| crystal | space group | method | result |
|---|---|---|---|
| NiGa5 | I4/mcm | DFT (r2SCAN) | bulk modulus B_0 91 GPa |
| TmNiGa₂ | Cmcm | DFT (r2SCAN) | 11 component of the elastic stiffness tensor in Voigt notation 197 GPa; 12 component of the elastic stiffness tensor in Voigt notation 75.9 GPa; 13 component of the elastic stiffness tensor in Voigt notation 106 GPa; 22 component of the elastic stiffness tensor in Voigt notation 166 GPa; 23 component of the elastic stiffness tensor in Voigt notation 49.7 GPa; 33 component of the elastic stiffness tensor in Voigt notation 176 GPa |
| CrFeRh4Ga2 | P4/mmm | DFT (r2SCAN) | volume-specific absorption cross-section σ_abs/V of a small sphere in H₂O (400–700 nm) 11 μm²/μm³; volume-specific absorption cross-section σ_abs/V of a small sphere in H₂O (700–1350 nm) 3.6 μm²/μm³ |
| C10H12N2O11S2U | P-1 | r2SCAN with spin–orbit coupling | magnitude of the valence-band spin splitting 0.00 meV; linear-in-k valence-band spin-splitting parameter 0.00 eV Å; spin-orbit-induced spin splitting in the conduction band 0.00 meV; coefficient α of the linear-in-k spin splitting in the conduction band 0.00 eV Å |
| Ti₃Mo₃Ga₂ | R32 | DFT (r2SCAN) | ρλ along the worst axis 18.3 ×10⁻¹⁶ Ω m²; spin polarisation of the current 3 % |
| La8CoZn2 | C2/m | DFT (r2SCAN) | Néel temperature 54 K; mean-field ordering temperature 104 K; θ_CW -34 K; energy span of the magnon dispersion 80 meV; largest spin-wave velocity 39 km/s; lowest spin-wave speed c_min 9.4 km/s |
| BaCu₂Bi₂ | P4/nmm | r2SCAN+rVV10 | position of the reflectivity dip 750 nm; dip reflectance 36 % |
| Ti₃CoIr₂ | P4/mmm | DFT (r2SCAN) | principal EFG component V_zz at the Co site 3.37 ×10²¹ V/m²; asymmetry parameter of the electric field gradient at Co 0.00; Co quadrupolar coupling constant C_Q (absolute value) 34.2 MHz; highest zero-field quadrupole resonance frequency of the Co nuclei 7.33 MHz |
| KS₂F₉ | P1̄ | r2SCAN+rVV10 shifted to the HSE06 gap | n (λ = 589 nm, E at 18° to a) 1.49; principal index of refraction at λ = 589 nm with vibration direction 19° from c 1.54; principal refractive index at 589 nm (34° from b) 1.58 |
| Y₂Ni₅Zn₁₂ | R3̄m | DFT (r2SCAN) | unscreened Drude plasma energy 3.38 eV; smallest principal value of unscreened ħω_p 3.09 eV; energy of the lowest-lying plasmon 13.58 eV; plasmonic quality factor −ε_1/ε_2 at 633 nm 0.56; opaque-surface solar absorptance α_sol 34 %; daylight transmittance of a 10 nm film 32 % |
| Ba4Sr2Y3Sb3O18 | P1 | DFT (r2SCAN) | mean Ba Bader volume 22.5 Å3; mean Sr Bader volume 17.5 Å3; mean Y Bader volume 11.8 Å3; mean Sb Bader volume 8.7 Å3; mean O Bader volume 14.2 Å3 |
| K₂Na₂ThO₄ | C2/m | DFT (r2SCAN) | energy separation between the two highest valence bands 0.24 eV |
| Ba₃Zn₄Ge₄ | Immm | DFT (r2SCAN) | plasma energy ħω_p 2.27 eV; rms electron group velocity at E_F 4.62 ×10⁵ m/s; product of resistivity and mean free path 47.9 ×10⁻¹⁶ Ω m²; plasma frequency along the direction where it is lowest 1.01 eV; ħω_p (max) 2.82 eV; product of bulk resistivity and mean free path (ρ_0λ) along the optimal axis 31.3 ×10⁻¹⁶ Ω m² |
| Ba₆Rh₂Se | Pnnm | DFT (r2SCAN) | principal EFG component V_zz at the Rh site 1.13 ×10²¹ V/m²; asymmetry parameter of the electric field gradient at Rh 0.96; principal EFG component V_zz at the Se site -3.64 ×10²¹ V/m²; asymmetry parameter of the electric field gradient at Se 0.48 |
| mangangordonite (MnAl₂(PO₄)₂(OH)₂·8H₂O) | - | r2SCAN+U | bulk modulus B_0 59 GPa |
| ThSi2-type yttrium disilicide | I4₁/amd | DFT (r2SCAN) | ε′(633 nm) -12; ε_2 at 633 nm 21 |